Calculated properties

Formula & Space group & Method & Work function φ [eV] \\
\hline
Sc$_{2}$AsP (11-28) surface & P6$_{3}$/mmc & r2SCAN meta-GGA & 4.19 \\